Calculated properties

MgAgSn2 intermetallic (P4/mmm, tetragonal) by r2SCAN -> elastic tensor component C11 74.6 GPa, elastic tensor component C12 61.4 GPa, elastic tensor component C13 42.3 GPa, elastic tensor component C33 96.7 GPa, elastic tensor component C44 7.4 GPa, elastic tensor component C66 14.3 GPa
Ba8MgAu2 (C2/m) by r2SCAN (remark: elastically unstable) -> elastic tensor component C46 -0.9 GPa
Ca2ThSi8O20 (I422, tetragonal) by r2SCAN -> elastic tensor component C11 209 GPa, elastic tensor component C12 83.4 GPa, elastic tensor component C13 89.3 GPa, elastic tensor component C33 198 GPa, elastic tensor component C44 53.0 GPa, elastic tensor component C66 41.3 GPa
YMg3Au4 (P4/mmm) by r2SCAN -> elastic tensor component C11 140 GPa, elastic tensor component C12 50.2 GPa, elastic tensor component C13 78.3 GPa, elastic tensor component C33 122 GPa, elastic tensor component C44 38.2 GPa, elastic tensor component C66 22.6 GPa
SrScPd2Al4 (Amm2) by r2SCAN -> elastic tensor component C44 32.7 GPa, elastic tensor component C55 37.1 GPa, elastic tensor component C66 75.9 GPa
Zr3Au2Al (P4/mmm) by r2SCAN -> elastic tensor component C11 146 GPa, elastic tensor component C12 111 GPa, elastic tensor component C13 110 GPa, elastic tensor component C33 198 GPa, elastic tensor component C44 81.5 GPa, elastic tensor component C66 42.0 GPa
magnesium manganese chromium selenide MgMnCr2Se6 (R3, rhombohedral) by r2SCAN -> elastic tensor component C15 0.1 GPa
Ba2Y(CO3)2F3 (Pbcn) by r2SCAN -> elastic tensor component C11 117 GPa, elastic tensor component C12 55.3 GPa, elastic tensor component C13 57.2 GPa, elastic tensor component C22 88.5 GPa, elastic tensor component C23 63.2 GPa, elastic tensor component C33 130 GPa
Ti3Co2Ir intermetallic (P-3m1, trigonal) by r2SCAN -> elastic tensor component C11 314 GPa, elastic tensor component C12 130 GPa, elastic tensor component C13 123 GPa, elastic tensor component C33 315 GPa, elastic tensor component C44 86.9 GPa, elastic tensor component C14 -7.8 GPa
GdNi4Si (Cmmm) by r2SCAN -> elastic tensor component C11 250 GPa, elastic tensor component C12 102 GPa, elastic tensor component C13 115 GPa, elastic tensor component C22 275 GPa, elastic tensor component C23 119 GPa, elastic tensor component C33 310 GPa
ferrous carbonate (FeCO3) (C2/c, monoclinic) by r²SCAN+U -> elastic tensor component C11 232 GPa, elastic tensor component C12 132 GPa, elastic tensor component C13 80.8 GPa, elastic tensor component C22 194 GPa, elastic tensor component C23 82.6 GPa, elastic tensor component C33 144 GPa
barium tetraphosphate (Ba3P4O13) (P1, triclinic) by r2SCAN -> elastic tensor component C45 -4.6 GPa, elastic tensor component C46 2.3 GPa, elastic tensor component C56 5.7 GPa
HfNi4Au intermetallic (F-43m, cubic) by r2SCAN -> elastic tensor component C11 326 GPa, elastic tensor component C12 153 GPa, elastic tensor component C44 107 GPa
YPtAl intermetallic (Pnma, orthorhombic) by r2SCAN -> elastic tensor component C11 166 GPa, elastic tensor component C12 89.8 GPa, elastic tensor component C13 96.6 GPa, elastic tensor component C22 191 GPa, elastic tensor component C23 96.0 GPa, elastic tensor component C33 172 GPa
Y5Si4 (P21/c) by r2SCAN -> elastic tensor component C44 39.9 GPa, elastic tensor component C55 28.6 GPa, elastic tensor component C66 56.1 GPa, elastic tensor component C15 11.9 GPa, elastic tensor component C25 0.6 GPa, elastic tensor component C35 16.9 GPa
rubidium silver tantalum sulfide Rb2AgTaS4 (Fddd, orthorhombic) by r²SCAN+rVV10 -> elastic tensor component C44 5.0 GPa, elastic tensor component C55 6.9 GPa, elastic tensor component C66 11.4 GPa
Ba3Hf2O5S2 (I4/mmm) by r2SCAN -> elastic tensor component C11 229 GPa, elastic tensor component C12 89.1 GPa, elastic tensor component C13 34.4 GPa, elastic tensor component C33 146 GPa, elastic tensor component C44 41.4 GPa, elastic tensor component C66 103 GPa
TiAu4Zn5 intermetallic (P4/mmm, tetragonal) by r2SCAN -> elastic tensor component C11 158 GPa, elastic tensor component C12 115 GPa, elastic tensor component C13 123 GPa, elastic tensor component C33 141 GPa, elastic tensor component C44 59.4 GPa, elastic tensor component C66 51.0 GPa
Ca3IrO6 (R-3) by r2SCAN -> elastic tensor component C11 195 GPa, elastic tensor component C12 76.9 GPa, elastic tensor component C13 87.8 GPa, elastic tensor component C33 150 GPa, elastic tensor component C44 44.3 GPa, elastic tensor component C14 1.3 GPa
HoNiBi intermetallic (F-43m, cubic) by r2SCAN -> elastic tensor component C11 187 GPa, elastic tensor component C12 43.0 GPa, elastic tensor component C44 48.7 GPa
clathrate-I silicon by r2SCAN -> elastic tensor component C11 145 GPa, elastic tensor component C12 51.1 GPa, elastic tensor component C44 52.2 GPa
Ni2V3W(PO4)6 (P1, triclinic) by r²SCAN+U -> elastic tensor component C11 213 GPa, elastic tensor component C12 104 GPa, elastic tensor component C13 111 GPa, elastic tensor component C22 225 GPa, elastic tensor component C23 117 GPa, elastic tensor component C33 226 GPa
La2Au2Zn3 intermetallic (C2/m, monoclinic) by r2SCAN -> elastic tensor component C46 -10.7 GPa
Lu2MgGe2 (P4/mbm) by r2SCAN -> elastic tensor component C11 149 GPa, elastic tensor component C12 46.6 GPa, elastic tensor component C13 51.9 GPa, elastic tensor component C33 153 GPa, elastic tensor component C44 81.8 GPa, elastic tensor component C66 75.2 GPa
ScAu2Al2 intermetallic (I4/mmm, tetragonal) by r2SCAN (remark: elastically unstable) -> elastic tensor component C11 73.1 GPa, elastic tensor component C12 144 GPa, elastic tensor component C13 111 GPa, elastic tensor component C33 182 GPa, elastic tensor component C44 33.5 GPa, elastic tensor component C66 55.9 GPa
Ba2SnS5 (P21/c) by r²SCAN+rVV10 -> elastic tensor component C11 67.4 GPa, elastic tensor component C12 27.2 GPa, elastic tensor component C13 24.5 GPa, elastic tensor component C22 42.7 GPa, elastic tensor component C23 27.4 GPa, elastic tensor component C33 76.7 GPa
strontium nickel iridium arsenide SrNiIrAs2 (I-4m2, tetragonal) by r2SCAN -> elastic tensor component C11 151 GPa, elastic tensor component C12 51.5 GPa, elastic tensor component C13 67.7 GPa, elastic tensor component C33 93.7 GPa, elastic tensor component C44 27.1 GPa, elastic tensor component C66 40.4 GPa
Mg2In3 (R-3m) by r2SCAN -> elastic tensor component C11 58.6 GPa, elastic tensor component C12 30.7 GPa, elastic tensor component C13 42.4 GPa, elastic tensor component C33 70.2 GPa, elastic tensor component C44 23.2 GPa, elastic tensor component C14 0.4 GPa
potassium cobalt fluoride K3Co2F7 (C2, monoclinic) by r²SCAN+U -> elastic tensor component C11 106 GPa, elastic tensor component C12 36.5 GPa, elastic tensor component C13 38.9 GPa, elastic tensor component C22 119 GPa, elastic tensor component C23 34.6 GPa, elastic tensor component C33 116 GPa
yttrium nickel silicide YNiSi (Pnma, orthorhombic) by r2SCAN -> elastic tensor component C11 189 GPa, elastic tensor component C12 58.4 GPa, elastic tensor component C13 79.0 GPa, elastic tensor component C22 229 GPa, elastic tensor component C23 97.6 GPa, elastic tensor component C33 164 GPa
tin bismuth phosphide SnBiP2 (R-3m, rhombohedral) by r2SCAN -> elastic tensor component C11 126 GPa, elastic tensor component C12 47.1 GPa, elastic tensor component C13 57.6 GPa, elastic tensor component C33 124 GPa, elastic tensor component C44 55.2 GPa, elastic tensor component C14 15.9 GPa
C15 GdRh2 by r2SCAN -> elastic tensor component C11 223 GPa, elastic tensor component C12 133 GPa, elastic tensor component C44 77.0 GPa